Q: What does PBEsol give for As2CaO8Zr (C2/m, no. 12)?
A: The formation energy is -2.22 eV per atom.